DFT results

Q: What does AM05 give for a Sc_Zr center in cubic ZrNi2 [Fd-3m, no. 227] (dopant: Sc, 25%)?
A: The density of electronic states g(E) within roughly 0.4 eV on either side of the Fermi level is 0.911 states/eV per atom.

Q: What does PW91 give for cubic Hf4C3N [Pm-3m, no. 221]?
A: The density of electronic states g(E) within roughly 0.4 eV on either side of the Fermi level is 0.174 states/eV per atom.

Task: estimate the DFT-PBE result for rhombohedral FeNiSi4 [R-3m, no. 166].
Answer: density of electronic states g(E) within roughly 0.4 eV on either side of the Fermi level 0.419 states/eV per atom

Q: What does DFT (LDA) give for epsilon-FeSi-type nickel monosilicide?
A: The density of electronic states g(E) within roughly 0.4 eV on either side of the Fermi level is 0.344 states/eV per atom.

Q: What does DFT-PBE give for a P_Si center in cubic ordered Sn0.875Si0.125 [P-43m, no. 215] (1 out of 4)?
A: The density of electronic states g(E) within roughly 0.4 eV on either side of the Fermi level is 0.125 states/eV per atom.

Task: estimate the WC result for NbW [Pm-3m].
Answer: density of electronic states g(E) within roughly 0.4 eV on either side of the Fermi level 0.680 states/eV per atom

Task: estimate the r2SCAN+D3(BJ) result for a neutral S vacancy (site 5 of 8) in NbW2MoS8 [P3m1] (36-atom cell).
Answer: density of electronic states g(E) within roughly 0.4 eV on either side of the Fermi level 0.235 states/eV per atom

Task: estimate the vdW-DF-C09 result for a Zr_Ta center in cubic ordered Ta0.5Nb0.5Cr2 [F-43m, no. 216] (1 out of 4).
Answer: density of electronic states g(E) within roughly 0.4 eV on either side of the Fermi level 1.013 states/eV per atom

Task: estimate the WC result for B2 PdMn.
Answer: density of electronic states g(E) within roughly 0.4 eV on either side of the Fermi level 0.546 states/eV per atom, spin polarization P close to the Fermi level -43.28 % and largest on-site spin moment 3.886 μB
As measured, PdMn (CuAuI type, P4/mmm) has an ordered moment of 4.4 μB (for Mn, 298 K, neutron diffraction).

Q: What does rev-vdW-DF2 give for orthorhombic TiTaSi4 [Amm2, no. 38]?
A: The density of electronic states g(E) within roughly 0.4 eV on either side of the Fermi level is 0.405 states/eV per atom.

Task: estimate the PBE+D3(BJ) result for a neutral S_Hf center (next to 3 Se and 3 Te) in trigonal Hf2SSe2Te [P3m1, no. 156] (supercell size: 24 atoms).
Answer: density of electronic states g(E) within roughly 0.4 eV on either side of the Fermi level 0.170 states/eV per atom

Q: What does DFT-PBEsol give for a neutral Al-on-Ga antisite in GaAl5 [C2/m] (36-atom cell)?
A: The density of electronic states g(E) within roughly 0.4 eV on either side of the Fermi level is 0.405 states/eV per atom.

Q: What does DFT-PBE give for a neutral In-on-Co antisite in Co3In2S2 [R-3m] (28-atom cell)?
A: The density of electronic states g(E) within roughly 0.4 eV on either side of the Fermi level is 0.554 states/eV per atom.

Q: What does DFT-PBEsol give for a Ge_As center (site 1 of 4) in monoclinic NbMo3As4 [Pm, no. 6] (ε_biaxial = -1%, strain plane (001) in the ordered-cell basis, doping level 1/16)?
A: The density of electronic states g(E) within roughly 0.4 eV on either side of the Fermi level is 0.569 states/eV per atom.

Task: estimate the DFT (LDA) result for a neutral V_Pt center in trigonal HfPtSe2Te2 [P3m1, no. 156] (supercell size: 24 atoms).
Answer: density of electronic states g(E) within roughly 0.4 eV on either side of the Fermi level 0.471 states/eV per atom

Q: What does DFT (LDA) give for a neutral V_Al center in rhombohedral AgAl [R-3m, no. 166] (supercell size: 32 atoms)?
A: The density of electronic states g(E) within roughly 0.4 eV on either side of the Fermi level is 0.354 states/eV per atom.